Calculated properties

Calculations on GdHCl2 (#194) with r2SCAN+rVV10 yield a theoretical smallest valence-to-conduction band separation at the same k-point of 3.81 eV.